Computed values

HSE gives germanium-site copper (Cu_Ge) (next to 4 Ge, 1 Nb, 5 Si and 4 Ti) in Ti3NbGe5Si3 (space group P2, #3) (site fraction 1/15) a mean density of states in a window of roughly ±0.4 eV centred on E_F of 0.287 states/eV per atom.